Q: What does transition-state theory on r2SCAN+rVV10 give for the reaction PH3(g) → PH2* + H* (dissociative adsorption; PH2 goes to the Ga atom and H to the Sb atom) at two bonded surface atoms (bare Ga and bare Sb) on unpassivated clean GaSb(110) surface (cell cross-section 1.58 nm² parallel to the surface) (remark: this method missed its lab check on barriers)?
A: The log10 of the reaction rate per free site in s⁻¹ from the gas at 1 Torr and 400 °C is -1.9, the log10 of the reaction rate per free site in s⁻¹ from the gas at 1 Torr and 550 °C is -1.0, the log10 of the reaction rate per free site in s⁻¹ from the gas at 1 Torr and 700 °C is -0.3, the base-10 logarithm of the rate constant (s⁻¹) at 400 °C, with the adsorbed state as the initial state is 2.7, the base-10 logarithm of the rate constant (s⁻¹) at 550 °C, with the adsorbed state as the initial state is 4.6 and the base-10 logarithm of the rate constant (s⁻¹) at 700 °C, with the adsorbed state as the initial state is 5.9.

Q: What does transition-state theory on HSE06-D3(BJ)//r2SCAN+rVV10 give for the etch step *AsH + HCl(g) → Cl (on 1 Ga) + *AsH-H (HCl splitting its H-Cl bond; once the site has reacted with 1 HCl) on bare GaAs(110) (1.35 nm² cell) (remark: not checked against measurements; a barrierless path may exist)?
A: The log10 of the reaction rate per free site in s⁻¹ from the gas phase at 1 Torr and 250 °C is 1.8, the log10 of the reaction rate per free site in s⁻¹ from the gas phase at 1 Torr and 600 °C is 2.4, the log10 of the forward rate constant (s⁻¹) at 25 °C, starting from the adsorbed reactant is -1.6, the log10 of the forward rate constant (s⁻¹) at 250 °C, starting from the adsorbed reactant is 4.7 and the log10 of the forward rate constant (s⁻¹) at 600 °C, starting from the adsorbed reactant is 8.2.

Q: What does transition-state theory on RPBE//r2SCAN+rVV10 give for the etch step (*N)3SiF + HF(g) → (*N)2SiF2 + *NH (HF breaking the Si-N back bond, with a neighbouring group of the surface as the proton's relay) on amorphous Si₃N₄ surface terminated with 4.3 NH₂ and 4.3 NH per nm² (reacting Si: initial d(Si-F) = 1.60 Å, d(Si-N) = 1.73, 1.76, 1.78 Å, 1.78 Å bond broken, 1.16 nm² supercell) (remark: r2SCAN+rVV10 missed its lab check on barriers; a higher saddle may lie on the way; its edge-sharing tetrahedra may be unusually reactive; one patch of a glass that a learned potential made; one site of one small amorphous model; the surface is metastable, as it has a lower form)?
A: The log10 of the reaction rate per free site in s⁻¹ from the gas phase at 1 Torr and 250 °C is -8.7, the log10 of the reaction rate per free site in s⁻¹ from the gas phase at 1 Torr and 600 °C is -4.4, the log10 of the forward rate constant (s⁻¹) at 25 °C, starting from the adsorbed reactant is -14.5, the log10 of the forward rate constant (s⁻¹) at 250 °C, starting from the adsorbed reactant is -3.2 and the log10 of the forward rate constant (s⁻¹) at 600 °C, starting from the adsorbed reactant is 2.8.

Task: estimate the transition-state theory on r2SCAN+rVV10 result for the etch step (*Si)2(*SiF)SiF + CF2(g) → (*Si)(*SiF)SiF-CF2-*Si (CF2 inserting into the Si-Si back bond) on Si(100)-(2×1):F with one F per dimer atom (computational cell spanning 1.18 nm² in the surface plane) (remark: this method missed its lab check on barriers; a barrierless path may exist; a lower path may exist).
Answer: log10 of the reaction rate per free site in s⁻¹ from the gas phase at 1 Torr and 25 °C 1.7, log10 of the reaction rate per free site in s⁻¹ from the gas phase at 1 Torr and 250 °C 1.3, log10 of the reaction rate per free site in s⁻¹ from the gas phase at 1 Torr and 600 °C 1.2, log10 of the forward rate constant (s⁻¹) at 25 °C, starting from the adsorbed reactant 7.6, log10 of the forward rate constant (s⁻¹) at 250 °C, starting from the adsorbed reactant 9.0 and log10 of the forward rate constant (s⁻¹) at 600 °C, starting from the adsorbed reactant 9.8